{"formula": "BaCaFeN2 (barium calcium iron nitride)", "sg": "C2/m", "case": "calculated at 600 K", "xc": "r2SCAN", "lattice thermal conductivity along the a axis within a single 100 nm grain [W/(m K)]": 2.6, "lattice thermal conductivity κL of an individual 100 nm crystallite along the b axis [W/(m K)]": 2.0, "phonon thermal conductivity in the c direction inside one 100 nm grain [W/(m K)]": 1.9}
{"formula": "La(CN2)Br", "sg": "P21/m", "case": "calculated at 300 K", "xc": "r2SCAN", "lattice thermal conductivity along the a axis within a single 100 nm grain [W/(m K)]": 3.5, "lattice thermal conductivity κL of an individual 100 nm crystallite along the b axis [W/(m K)]": 3.1, "phonon thermal conductivity in the c direction inside one 100 nm grain [W/(m K)]": 2.3}
{"formula": "Mg6ZnCoO8 (magnesium zinc cobalt oxide)", "sg": "P4/mmm", "case": "calculated at 600 K", "xc": "r²SCAN+U", "lattice thermal conductivity along the a axis within a single 100 nm grain [W/(m K)]": 7.6, "lattice thermal conductivity κL of an individual 100 nm crystallite along the b axis [W/(m K)]": 7.6, "phonon thermal conductivity in the c direction inside one 100 nm grain [W/(m K)]": 4.7}
{"formula": "KPrSiSe4", "sg": "P21", "case": "calculated at 300 K", "xc": "r²SCAN+rVV10", "lattice thermal conductivity along the a axis within a single 100 nm grain [W/(m K)]": 0.69, "lattice thermal conductivity κL of an individual 100 nm crystallite along the b axis [W/(m K)]": 0.72, "phonon thermal conductivity in the c direction inside one 100 nm grain [W/(m K)]": 0.38}
{"formula": "Hf2N2Se", "sg": "P63/mmc", "case": "calculated at 600 K", "xc": "r2SCAN", "lattice thermal conductivity along the a axis within a single 100 nm grain [W/(m K)]": 7.6, "lattice thermal conductivity κL of an individual 100 nm crystallite along the b axis [W/(m K)]": 7.6, "phonon thermal conductivity in the c direction inside one 100 nm grain [W/(m K)]": 3.1}
{"formula": "barium arsenate (Ba3(AsO4)2)", "sg": "R-3m", "case": "calculated at 300 K", "xc": "r2SCAN", "lattice thermal conductivity along the a axis within a single 100 nm grain [W/(m K)]": 1.1, "lattice thermal conductivity κL of an individual 100 nm crystallite along the b axis [W/(m K)]": 1.1, "phonon thermal conductivity in the c direction inside one 100 nm grain [W/(m K)]": 1.4}
{"formula": "La3VO6 (lanthanum vanadium oxide)", "sg": "Cmc21", "case": "calculated at 300 K", "xc": "r²SCAN+U", "lattice thermal conductivity along the a axis within a single 100 nm grain [W/(m K)]": 1.9, "lattice thermal conductivity κL of an individual 100 nm crystallite along the b axis [W/(m K)]": 1.6, "phonon thermal conductivity in the c direction inside one 100 nm grain [W/(m K)]": 2.5}
{"formula": "yttrium borate (YBO3)", "sg": "R-3c", "case": "calculated at 300 K", "xc": "r2SCAN", "lattice thermal conductivity along the a axis within a single 100 nm grain [W/(m K)]": 5.0, "lattice thermal conductivity κL of an individual 100 nm crystallite along the b axis [W/(m K)]": 5.0, "phonon thermal conductivity in the c direction inside one 100 nm grain [W/(m K)]": 4.4}
{"formula": "Ca6S5 (calcium sulfide)", "sg": "C2/m", "case": "calculated at 600 K", "xc": "r²SCAN+rVV10", "lattice thermal conductivity along the a axis within a single 100 nm grain [W/(m K)]": 4.1, "lattice thermal conductivity κL of an individual 100 nm crystallite along the b axis [W/(m K)]": 3.8, "phonon thermal conductivity in the c direction inside one 100 nm grain [W/(m K)]": 4.1}
{"formula": "CsBeCrSe3", "sg": "Cmcm", "case": "at 600 K", "xc": "r²SCAN+rVV10", "lattice thermal conductivity along the a axis within a single 100 nm grain [W/(m K)]": 2.4, "lattice thermal conductivity κL of an individual 100 nm crystallite along the b axis [W/(m K)]": 0.42, "phonon thermal conductivity in the c direction inside one 100 nm grain [W/(m K)]": 1.1}
{"formula": "RbYbO2 (rubidium ytterbium oxide)", "sg": "R-3m", "case": "calculated at 300 K", "xc": "r2SCAN", "lattice thermal conductivity along the a axis within a single 100 nm grain [W/(m K)]": 8.6, "lattice thermal conductivity κL of an individual 100 nm crystallite along the b axis [W/(m K)]": 8.6, "phonon thermal conductivity in the c direction inside one 100 nm grain [W/(m K)]": 3.7}
{"formula": "CuIn3P2S2", "sg": "P-4m2", "case": "calculated at 300 K", "xc": "r2SCAN", "lattice thermal conductivity along the a axis within a single 100 nm grain [W/(m K)]": 4.3, "lattice thermal conductivity κL of an individual 100 nm crystallite along the b axis [W/(m K)]": 4.3, "phonon thermal conductivity in the c direction inside one 100 nm grain [W/(m K)]": 2.4}
{"formula": "CaMg2Sb2 (calcium magnesium antimonide)", "sg": "P-3m1", "case": "calculated at 300 K", "xc": "r²SCAN+rVV10", "lattice thermal conductivity along the a axis within a single 100 nm grain [W/(m K)]": 3.8, "lattice thermal conductivity κL of an individual 100 nm crystallite along the b axis [W/(m K)]": 3.8, "phonon thermal conductivity in the c direction inside one 100 nm grain [W/(m K)]": 3.0}
{"formula": "SrZrSi2O7", "sg": "C2", "case": "calculated at 600 K", "xc": "r2SCAN", "lattice thermal conductivity along the a axis within a single 100 nm grain [W/(m K)]": 2.1, "lattice thermal conductivity κL of an individual 100 nm crystallite along the b axis [W/(m K)]": 1.4, "phonon thermal conductivity in the c direction inside one 100 nm grain [W/(m K)]": 2.0}
{"formula": "Ba3Hf2ZrO9", "sg": "P-3m1", "case": "at 600 K", "xc": "r2SCAN", "lattice thermal conductivity along the a axis within a single 100 nm grain [W/(m K)]": 2.7, "lattice thermal conductivity κL of an individual 100 nm crystallite along the b axis [W/(m K)]": 2.7, "phonon thermal conductivity in the c direction inside one 100 nm grain [W/(m K)]": 2.6}
{"formula": "lanthanum indate (LaInO3)", "sg": "P63cm", "case": "calculated at 600 K", "xc": "r2SCAN", "lattice thermal conductivity along the a axis within a single 100 nm grain [W/(m K)]": 3.3, "lattice thermal conductivity κL of an individual 100 nm crystallite along the b axis [W/(m K)]": 3.3, "phonon thermal conductivity in the c direction inside one 100 nm grain [W/(m K)]": 3.5}